Computed values

amorphous multicomponent oxide with In, Ga and Zn cations in a mole ratio of 5:1:6, Zn atom (bonded to 5 O; 3.85 Å from the defect) at interstitial H (charge +1; as a hydroxyl; nearest metals Zn at 2.4 Å, Zn at 2.4 Å, In at 2.6 Å, Ga at 2.7 Å and In at 2.9 Å) by LAK on r2SCAN geometries (remark: such values missed their lab check; a learned potential made the glass) => ⁶⁷Zn quadrupole coupling constant (C_Q) -22.0 MHz
SiO2 on Si0.75Ge0.25(001) strained to Si, Si dangling bond (backed by two Si and one Ge, a centre of the Pb family) with added NH2 near the interface, 0.9 Å into the Si0.75Ge0.25 from interface 1 by HSE06 (remark: one site in one model; the site was built around H, so may be tight; a lower structure may be missing; not checked against measurements) => passivation reaction energy (negative = exothermic) with N$_2$ and H$_2$ molecules as reservoirs, E$_F$ at mid-gap of Si$_{0.75}$Ge$_{0.25}$ -2.22 eV, passivation energy E$_{pass}$ (NH$_3$ in, 1/2 H$_2$ out, negative = exothermic) at midgap Fermi level of Si$_{0.75}$Ge$_{0.25}$ -1.10 eV
the product complex of the gas-phase ligand exchange Pt(CH2CHCH2)2 + Si2H6 → PtH(CH2CHCH2) + CH2CHCH2SiH2SiH3, singlet by PBE0-D3(BJ)//ωB97X-D3(BJ) (remark: not checked against measurements) => relative enthalpy at 298 K (vs. separated reactants) -96.5 kJ/mol
amorphous Ga-Zn-O with Ga:Zn = 1:1, Zn atom (neighbours O at 1.90, 1.91 and 1.94 Å; nearest metal Zn at 2.83 Å), no defects, quench #5 by r²SCAN (remark: not checked against measurements; a learned potential made the glass) => initial-state chemical shift of the Zn 1s binding energy from its mean in the defect-free film 0.76 eV